First-principles data

r²SCAN with HSE06 band edges run on cubic diamond (carbon), substitutional Cu dopant, at the allowed chemical potentials that minimize its formation energy finished: formation energy with the Fermi level at midgap = 9.43 eV
r²SCAN+rVV10 run on CaSb2O4(401) in No. 12, top layer Sb (out of CaSb), then O (out of SbO2), O, SbO (out of SbO2), Ca (out of CaSb) and O finished: surface energy per unit area = 0.39 J m⁻²
r²SCAN+rVV10 run on luzonite-type In3GaAs4 in No. 215, neutral As vacancy, As-rich conditions finished: formation energy before relaxation = 2.90 eV
r2SCAN run on CuB0.5Ga0.5Se2 in No. 122, substitutionally disordered alloy finished: V/N = 19.3 Å3/atom
r2SCAN run on Ti2BN(110) in No. 63, top layer Ti, then N, Ti and B finished: surface energy per unit area = 3.32 J m⁻²
r2SCAN run on TaNbMn2(100) in No. 123, top layer 2 Mn, then TaNb and, on the other side, top layer TaNb, then 2 Mn finished: mean E_surf = 3.76 J m⁻², tensile surface stress averaged over both faces and all in-plane directions = 2.5 N/m
HSE06 run on Ba3In2P4 in No. 15, H at an interstitial site finished: (+/-) CTL above the VBM = 0.80 eV, (+/-) CTL below the CBM = 1.02 eV
r²SCAN+rVV10 with HSE06 band edges run on β-tin(II) sulfide in No. 63, N incorporated on the S sublattice (remark: By its imaginary polar vibration the perfect crystal would distort at 0 K, and these numbers are for the undistorted form) finished: (0/-) CTL above the VBM = 0.00 eV, (0/-) CTL below the CBM = 0.56 eV